First-principles data

SbNi6AsO12 (space group F-43m) was studied in DFT-r2SCAN, where its net moment equals 0.50 μB per atom. CrNaP2S7 (space group C2) was studied in LAK, where its net moment equals 0.27 μB per atom.